First-principles data

| compound | symmetry | system | theory | result | experimental value |
|---|---|---|---|---|---|
| Ti<sub>2</sub>ZrBa<sub>3</sub>O<sub>9</sub> | Amm2 | - | WC | theoretical minimum vertical band gap 2.215 eV | - |
| zinc telluride | P6<sub>4</sub>22 | 8 GPa | DFT-HSE06 | theoretical minimum vertical band gap 2.006 eV; direction-averaged hole mass m<sub>h</sub> (harmonic mean) 0.317 m0 | ZnTe (cubic, F-43m) at ambient pressure: band gap 2.25 eV (300 K); ZnTe (zincblende, F-43m) at ambient pressure: hole mass 0.65 m_e |